{"formula": "hydroxylated monoclinic HfO2(-111), with 2.3 terminal OH and 2.3 bridging OH per nm²", "case": "C atom (in C10H24N3W; bonded to N and 3 C; C-N 1.50 Å, C-C 1.53 to 1.54 Å) of the adsorbed product of the step O-H* + W(NtBu)2(NMe2)2 → O-W(NtBu)2(NMe2)* + HNMe2, coverage 0.76 per nm²", "xc": "r2SCAN ΔSCF on r2SCAN+rVV10 geometries", "remark": "its lab check passed, but had no case like this; the product may have lower forms", "C 1s binding energy (referenced to the vacuum level of the adsorbate-free surface, calibrated to one measured line) [eV]": 290.58}